Simulation summary

S₂As₂O₉ (P2₁/c, no. 14), at 1 GPa; HSE06+D3(BJ); calculated band gap 6.03 eV
cubic scandium fluoride, -3% uniaxial strain along [110]; GW (G₀W₀@LDA); calculated band gap 11.16 eV